First-principles data

crystal  system  functional  Si–Si(leaving group) Wiberg bond index  intrinsic atomic orbital (IAO) charge on the Si center [e]  IAO-derived partial atomic charge on the Si being displaced [e]
second transition state in the aqueous cleavage of the Si-Si bond of Si(OH)3-SiH3 (a cluster model of silicon) by F⁻  no further explicit waters, etchant at 1 mol/L, associative path; at this point: Si-Si breaks  ωB97M-V/SMD//B3LYP-D4  0.23  1.91  -0.27
second transition state in the aqueous cleavage of the Si-Si bond of SiH(SiH3)2-SiH3 (a cluster model of silicon) by HO2⁻ (keeping its O-O bond)  3 further explicit waters, etchant at 1 mol/L, associative path; at this point: Si-Si breaks and H transfer  ωB97M-V/SMD//B3LYP-D4  0.46  0.52  -0.02